Computed values

triclinic NaLi(N₃)₂ (space group P1̄) was studied in r2SCAN, where its compression modulus equals 32 GPa.
monoclinic Li₂MnVO₄ (space group Pc) was studied in r2SCAN+U, where its formation energy per atom equals -2.29 eV per atom.
pyrite-type manganese diselenide (space group Pa3̄) was studied in r2SCAN+rVV10, where its calculated smallest direct gap equals 0.88 eV.
Within r2SCAN, monoclinic Tl₃O(NO₂) (space group Pm) is found to have a calculated energy gap of 1.59 eV.
triclinic EuSiB₂O₆ (space group P1) was studied in r2SCAN, where its ρ_calc equals 4.82 g/cm3, its E_hull (compound itself excluded from the hull) equals 65 meV/atom and its crystal binding energy relative to isolated atoms equals 6.51 eV per atom.
Within r2SCAN, rhombohedral GdAlF₆ (space group R3̄) is found to have a ρ_calc of 4.19 g/cm3, an E_hull (compound itself excluded from the hull) of 61 meV/atom and a crystal binding energy relative to isolated atoms of 5.69 eV per atom.
Within HSE06, monoclinic FrIF (space group P2₁/c) is found to have a calculated energy gap of 3.06 eV.
Within r2SCAN+rVV10, orthorhombic BaRh₃P₃ (space group Fmmm) is found to have a magnetic moment per atom of 0.00 μB per atom.
tetragonal ScIr₂Sb (space group I4/mmm) (along: 0 0 1) was studied in r2SCAN, where its ideal tensile strength in the [001] direction equals 26.1 GPa and its critical strain at the ideal tensile strength equals 24 %.
Within r2SCAN+U, Li3MgNi2O6 (space group C2/m) is found to have a magnetic moment per atom of 0.08 μB per atom.
Within r2SCAN+rVV10, orthorhombic K₂PdBrF₃ (space group Pma2) is found to have a calculated energy gap of 1.64 eV.
Within PBE, YO(OH) (space group P213) is found to have a formation energy per atom of -2.59 eV per atom.